First-principles data

hybrid DFT (HSE06) run on SnGe3Se4 (space group P21/m), sheet, 2 layers finished: theoretical direct gap Eg,dir = 1.610 eV
HSE06@PBE run on Mg2SnZn3S3Se3 (space group P31m), (10-10) surface, 18.1 Å film finished: theoretical direct gap Eg,dir = 1.940 eV
DFT (PBEsol) run on orthorhombic ordered InP0.8As0.2(100) (space group Imm2), film 6.4 angstroms in thickness finished: theoretical direct gap Eg,dir = 0.872 eV
HSE06@PBE run on rhombohedral ordered GaSe0.5S0.5 (space group R3m), two-dimensional crystal, 1 ML finished: theoretical direct gap Eg,dir = 3.195 eV